crystal & symmetry & system & functional & energy relative to the unstrained cell [meV/atom] & uniaxial stress, positive in tension [GPa] \\
\hline
ZnO & F$\bar{4}$3m & -1.2% uniaxial strain along [001] & DFT (LDA) & 0.338 & -0.623 \\
SnSi$_3$ & P$\bar{6}$m2 & +0.5% uniaxial strain along [0001] & GFN1-xTB (tight binding) & 0.272 & 0.595 \\